Calculated properties

Task: estimate the B3LYP-D4/C-PCM with 12 explicit outer waters result for aqueous [TiOCl2(H2O)3] (octahedral, singlet).
Answer: average Ti–Cl bond length 2.415 Å, mean bond length ⟨Ti–O_oxo⟩ 1.637 Å, mean bond length ⟨Ti–Ow⟩ 2.233 Å, number of solute–outer water hydrogen bonds with the solute as donor 6 and number of solute–outer water hydrogen bonds with the solute as acceptor 5